(100) NbSe<sub>4</sub> surface [P4/mcc], 11.8 Å slab | HSE06 | computed energy band gap: 0.00 eV
Fe4Ge [I4/m], (110) surface, 4.4 Å film | HSE12s | computed energy band gap: 0.00 eV
AlGaSb<sub>2</sub>O<sub>8</sub> [Cm] | optB88-vdW | computed energy band gap: 0.89 eV
SrAg2Te2 [P-3m1], (11-20) surface, 6.9 Å film | HSE06 | computed energy band gap: 1.96 eV
LaCoGeN [P4/nmm], (100) surface, 3.8 Å film | HSE06 | computed energy band gap: 0.00 eV
MgLaInSiO<sub>6</sub> [I-4] | HSE06 | computed energy band gap: 3.31 eV
(110) RhZn surface [Pm-3m], 6.3 Å slab | HSE06 | computed energy band gap: 0.00 eV
(110) PdAl<sub>4</sub>Si surface [I4<sub>1</sub>/amd], 8.4 Å slab | HSE06 | computed energy band gap: 0.00 eV
CaCu2Ge [P63/mmc], (10-10) surface, 10.7 Å film | r2SCAN | computed energy band gap: 0.00 eV
(100) MgHg<sub>2</sub>Se<sub>3</sub> surface [Imm2], 4.3 Å slab | HSE06 | computed energy band gap: 2.46 eV
Au<sub>3</sub>Sn<sub>3</sub>Bi [R-3] | HISS | computed energy band gap: 0.00 eV
SnSiGe2 [P-3m1], (10-10) surface, 3.6 Å film, hydrogen-capped | HSE06 | computed energy band gap: 1.86 eV